Computed values

crystal	space group	method	volume [Å³ per atom]
C₂CdHf₃	No. 194	r2SCAN	15.8